optB88-vdW//rev-vdW-DF2 gives the formation of SiH₂* and hfac* from SiH₂OC(CF₃)(CHC(CF₃)(O))* on the (211) facet of Rh (hfac: hexafluoroacetylacetonate) (remark: not checked against measurements) a reaction energy E_rxn, non-interacting separate adsorbates of -0.39 eV.
HSE06-D3(BJ)//r2SCAN+rVV10 gives the reaction O-H* + O-Hf(C5H5)(NMe2)2* → (O)2Hf(C5H5)(NMe2)* + HNMe2 (later ligand exchange; following O-H* + HfCp(NMe2)3 → O-Hf(C5H5)(NMe2)2* + HNMe2; the grafted Hf is bonded to one O and one OH of the surface) on amorphous HfO₂ with 6.7 OH groups per square nanometer (surface cell area 1.19 nm²) (remark: not checked against measurements; one patch of a glass that a learned potential made) a reaction energy to the separated products of -0.52 eV and a reaction energy to the adsorbed products, before desorption of -0.19 eV.
ωB97M-V//r2SCAN+rVV10 with a CCSD(T) cluster correction gives the reaction O-H* + O-MoO2Cl* → (O)2MoO2* + HCl (later ligand exchange; following O-H* + MoO2Cl2 → O-MoO2Cl* + HCl; the grafted Mo is bonded to one O of the surface) on 2×1-reconstructed Si(100) with OH and H sharing each dimer and no alternation of the OH side along the row (surface cell area 1.18 nm²) (remark: not checked against measurements) a reaction energy to the adsorbed products, before desorption of 0.50 eV.
RPBE//rev-vdW-DF2 gives the Langmuir–Hinshelwood step N(CH₃)₂* + N₂H₄* → HN(CH₃)₂* + NH₂NH* on Mo(321) (remark: not checked against measurements) a reaction energy E_rxn, non-interacting separate adsorbates of 0.06 eV.
optB88-vdW//rev-vdW-DF2 gives the dissociation of adsorbed Mo(PF₃) into adsorbed Mo and adsorbed PF₃ on the Si-terminated (112) surface of tetragonal MoSi₂ (remark: this method puts whole depositions too far uphill) a reaction energy E_rxn, non-interacting separate adsorbates of 1.22 eV.
rev-vdW-DF2 on r2SCAN+rVV10 geometries gives the reaction Si-O + H2O → Si-OH + H-O of one molecule with one Si-O bond in amorphous Zn2SiO4 (at one 1.66 Å bond picked as typical, with the attacked Si bonded to 4 O, and the leaving O to 2 Si and 1 Zn at angles of 120° and 121° to the bond) (remark: the same calculation in r2SCAN+rVV10 missed its lab check on reaction energies; a learned potential made the glass; other bonds change too; the search is unsure in glasses with a metal; includes a lasting rearrangement of the glass) a reaction energy ΔE referenced to the isolated molecule and the bare glass, negative if favorable of 0.74 eV.
rev-vdW-DF2//r2SCAN+rVV10 gives the reaction Ge2H5* → GeH2* + GeH3* (decomposition of an adsorbed fragment; the group's GeH3 moves to a surface Si atom that is two bonds from its site, and its Ge atom bonds to a surface Si atom that is bonded to its site) at the two atoms of one dimer (Si-Ge2H5 and Si-H) on otherwise clean Si₀.₅Ge₀.₅(001)-(2×1) coherently strained to Si (−2.0% strain) (surface cell area 2.36 nm²) (remark: not checked against measurements; one random arrangement of the alloy) a reaction energy to the product, at the best site found of -0.44 eV.
RPBE//rev-vdW-DF2 gives the elementary step cyclo[C(CH₂CH₃)(SiCl₂)CHCHCHCH]* → C5H4Et* + SiCl₂* on the NiSi(111) surface terminated by both nickel and silicon (remark: not checked against measurements) a reaction energy E_rxn, non-interacting separate adsorbates of -0.59 eV.
r2SCAN+rVV10 gives the reaction AlMe3 → AlMe2* + Me* (AlMe3 = trimethylaluminium) on bare Co(0001) (0.84 nm² cell) (remark: not checked against measurements) a reaction energy with the products still adsorbed, referenced to the separated reactants of -1.92 eV.
r2SCAN on r2SCAN+rVV10 geometries gives the reaction Al-O + HF → Al-F + H-O of one molecule with one Al-O bond in amorphous Zr2Al2O7 (at one 1.75 Å bond picked for a low transition state, with the attacked Al bonded to 4 O, and the leaving O to 2 Al and 1 Zr at angles of 108° and 112° to the bond) (remark: the same calculation in r2SCAN+rVV10 missed its lab check on reaction energies; a learned potential made the glass; other bonds change too; the search is unsure in glasses with a metal; the molecule falls apart with no barrier; the attacked bond doesn't fully break) a reaction energy ΔE referenced to the isolated molecule and the bare glass, negative if favorable of -0.86 eV.
optB88-vdW//rev-vdW-DF2 predicts that the elementary step *NH + *O → *OH + *N on the Si-terminated (011) surface of IrSi (lattice parameters b < a < c) (remark: not checked against measurements) has a reaction energy E_rxn, non-interacting separate adsorbates of -0.42 eV.
rev-vdW-DF2 gives the reaction C2H4* → CH2CH* + H* on Al/Co-terminated CoAl(110) (remark: not checked against measurements) a reaction energy E_rxn, non-interacting separate adsorbates of -0.20 eV.
r2SCAN+rVV10//rev-vdW-DF2 gives the reaction Al(CH3)2(Cp)* → Al(CH3)(Cp)* + CH3* on Al/Ni-terminated NiAl(110) (remark: this method puts whole depositions too far uphill) a reaction energy E_rxn, non-interacting separate adsorbates of 0.30 eV.
optB88-vdW//rev-vdW-DF2 gives the dissociation of Al(acac)Cl₂* into Al(acac)Cl* and Cl* on Al/Sc-terminated Al₃Sc(111) (acac: acetylacetonate) (remark: this method puts whole depositions too far uphill) a reaction energy E_rxn, non-interacting separate adsorbates of 0.30 eV.
rev-vdW-DF2//r2SCAN+rVV10 predicts that the reaction [C2H3O2]* + Hf(NMe2)4 → NMe2* + [C2H3O2]Hf(NMe2)3* (Hf(NMe2)4 = tetrakis(dimethylamido)hafnium) at a full inhibitor layer of acetic acid (bound by AcOH → C2H3O2* + ½ H2; 6.7 per nm²), less one molecule per cell, on bare (111) face of copper (1.48 nm² surface unit cell) (remark: not checked against measurements) has a reaction energy with the products still adsorbed, referenced to the separated reactants of -0.52 eV.
RPBE//rev-vdW-DF2 gives the elementary step SiI₃* + * → SiI₂* + I* on C54-TiSi₂(111) with Si termination (remark: not checked against measurements) a reaction energy E_rxn, non-interacting separate adsorbates of -0.27 eV.
RPBE//rev-vdW-DF2 predicts that the surface reaction Co(CO)₂(NO)_ads → Co(CO)₂_ads + NO_ads at the Co/Si-terminated (110) surface of CoSi₂ (remark: this method puts whole depositions too far uphill) has a reaction energy E_rxn, non-interacting separate adsorbates of -0.31 eV.
optB88-vdW//rev-vdW-DF2 gives the reaction between surface-bound AlF and H that leaves Al and HF adsorbed on an Al₃Ta(110) surface terminated by aluminum (remark: this method puts whole depositions too far uphill) a reaction energy E_rxn, non-interacting separate adsorbates of 1.20 eV.
optB88-vdW//rev-vdW-DF2 predicts that the surface reaction CCH₂CH₂CH(O)CHC_ads → CCHCH₂CH(O)CHC_ads + H_ads on single-crystal W(110) (remark: not checked against measurements) has a reaction energy E_rxn, non-interacting separate adsorbates of -0.22 eV.
RPBE//r2SCAN+rVV10 gives the reaction Cl* + H* → HCl(g) (recombinative desorption) at the two atoms of one dimer (Si-Cl and Si-H) on hydrogen-covered Si(001)-(2×1) surface, apart from the reaction site, with one carbon atom in the nearest equivalent top-layer site that has no bond to the reaction site (surface cell area 2.36 nm²) (remark: not checked against measurements) a reaction energy to the separated products of 2.50 eV, a reaction energy to the adsorbed products, before desorption of 2.46 eV and an E_des of the gaseous product of 0.04 eV.
PBE0-D3(BJ) on r2SCAN+rVV10 geometries predicts that the reaction Si-O + H2O → Si-OH + H-O of one molecule with one Si-O bond in amorphous HfSiO4 (at one 1.61 Å bond picked as typical, with the attacked Si bonded to 4 O, and the leaving O to 1 Si and 2 Hf at angles of 96° and 159° to the bond) (remark: the same calculation in r2SCAN+rVV10 missed its lab check on reaction energies; a learned potential made the glass; other bonds change too; the search is unsure in glasses with a metal; the attacked bond doesn't fully break) has a reaction energy ΔE referenced to the isolated molecule and the bare glass, negative if favorable of 0.13 eV.
HSE06-D3(BJ)//r2SCAN+rVV10 gives the reaction CF3C2H4SH → C3H4F3S* + H* (by S-H scission, opening one of the surface's Si-N bonds) on a-Si₃N₄ slab terminated by NH₂ (4.3 nm⁻²) and NH (4.3 nm⁻²) (1.16 nm² surface unit cell) (remark: not checked against measurements; its edge-sharing tetrahedra may be unusually reactive; one patch of a glass that a learned potential made; the slab has a lower form) a reaction energy with the products still adsorbed, referenced to the separated reactants of -0.61 eV.
optB88-vdW//rev-vdW-DF2 predicts that TaNCl₂* decomposition to TaCl₂* + N* on the N termination of ε-TaN(10-11) (remark: this method puts whole depositions too far uphill) has a reaction energy E_rxn, non-interacting separate adsorbates of 1.13 eV.
ωB97M-V//r2SCAN+rVV10 gives the reaction O-H* + Ru(dmbd)(CO)3 → O-Ru(CO)3(dmbd·H)* (Ru(dmbd)(CO)3 = tricarbonyl(2,3-dimethylbutadiene)ruthenium) at a full inhibitor layer of (dimethylamino)trimethylsilane (bound by SiMe3(NMe2) + H* → SiC3H9* + C2H7N; 2.8 per nm²) on amorphous SiO₂ surface bearing 4.1 OH groups per nm² (1.45 nm² surface unit cell) (remark: not checked against measurements; one patch of a glass that a learned potential made; the slab has a lower form) a reaction energy with the products still adsorbed, referenced to the separated reactants of 1.31 eV.
rev-vdW-DF2 gives the elementary step cyclo[C(CH₂CH₃)CH₂CH₂CH₂CH₂]* ⟶ cyclo[C(CH₂CH₃)CH₂CH₂CH₂CH]* + H* on the Ru/Si-terminated (110) facet of RuSi in the CsCl structure (remark: not checked against measurements) a reaction energy E_rxn, non-interacting separate adsorbates of -0.10 eV.
r2SCAN+rVV10//rev-vdW-DF2 predicts that the reaction SiClCH3* → CH3* + SiCl* on Si-terminated NbSi2(10-12) (remark: not checked against measurements) has a reaction energy E_rxn, non-interacting separate adsorbates of -0.57 eV.
rev-vdW-DF2 predicts that *CH₃CCH → *CH₃C + *CH on the Al-terminated (110) facet of Al₃Ti (remark: not checked against measurements) has a reaction energy E_rxn, non-interacting separate adsorbates of 0.34 eV.
optB88-vdW//r2SCAN+rVV10 gives the reaction [C5HF6O2]* + Mo(CO)6 → [C5HF6O2]Mo(CO)5* + CO at a full inhibitor layer of hexafluoroacetylacetone (enol) (bound by Hhfac + OH* → C5HO2F6* + H2O; 2.7 per nm²) on amorphous Al₂O₃ surface bearing 7.2 OH groups per nm² (1.11 nm² surface unit cell) (remark: not checked against measurements; one patch of a glass that a learned potential made; the slab has a lower form) a reaction energy with the products still adsorbed, referenced to the separated reactants of 0.66 eV and a reaction energy to the fully separated products, referenced to the separated reactants of 0.87 eV.
optB88-vdW//rev-vdW-DF2 predicts that the reaction Ti(N(CH3)2)CpN* + H* → TiCpN* + HN(CH3)2* on N/Ti-terminated TiN(100) (remark: this method puts whole depositions too far uphill) has a reaction energy E_rxn, non-interacting separate adsorbates of 0.82 eV.
optB88-vdW//rev-vdW-DF2 gives the step in which adsorbed CH₃C(CH₂)CHC(CH₃)CH₂O and adsorbed O react to give adsorbed CH₃C(CH)CHC(CH₃)CH₂O and adsorbed OH on Ru(10-11) (remark: not checked against measurements) a reaction energy E_rxn, non-interacting separate adsorbates of 0.07 eV.
optB88-vdW//rev-vdW-DF2 predicts that the splitting of adsorbed SiH₄ into adsorbed SiH₃ and one hydrogen adatom on the silicon-terminated (210) face of TiSi (axis lengths b < c < a) (remark: not checked against measurements) has a reaction energy E_rxn, non-interacting separate adsorbates of -0.02 eV.
rev-vdW-DF2 on r2SCAN+rVV10 geometries predicts that the reaction Si-O + H2O → Si-OH + H-O of one molecule with one Si-O bond in CaMgSi₂O₆ glass (mean of representative bonds, n = 3) (remark: the same calculation in r2SCAN+rVV10 missed its lab check on reaction energies; a learned potential made the glass; the search is unsure in glasses with a metal; at some sites the attacked bond doesn't fully break; at some sites it includes a lasting rearrangement of the glass) has a reaction energy ΔE referenced to the isolated molecule and the bare glass, negative if favorable of 0.42 eV.